Calculated properties

the Mn-Fe-Pd-Ni compound Mn3FePdNi5 (Pmm2) was studied in r²SCAN (remark: doubtful: it relaxed to a cell whose proportions differ from the given one's by over 8%), where its formation energy referenced to the Pmmm phases of Fe4PdNi5 and Mn4PdNi5 equals 33.12 meV atom⁻¹, its νH equals 0.322, its vL (polycrystal) equals 5.504 km s⁻¹, its S-wave velocity of the polycrystalline material equals 2.823 km s⁻¹ and its ΘD (elastic) equals 408.6 K.